{"compound": "monoclinic HfO2", "space_group": "No. 14", "system": "substitutional arsenic impurity at the hafnium site (As_Hf), net magnetization 1 μB (q = 0), 0 μB (q = -1)", "method": "HISS", "remark": "one charge is never the lowest (negative U); the host also self-traps holes; such values missed their lab check", "vertical emission energy for recombination of a valence band hole with the defect in charge state -1 [eV]": 1.22, "vertical absorption energy for exciting a valence band electron to the defect at charge 0 [eV]": 3.75}